HSE06 on r2SCAN geometries run on amorphous InGaZnO₄ with a low mass density of 5.53 g cm⁻³, In atom (bonded to 5 O at 2.07 to 2.28 Å), pristine structure from quench run 8 (remark: such values missed their lab check, which had only other elements; a learned potential made the glass) finished: ¹¹⁵In NQCC (C_Q) = -268 MHz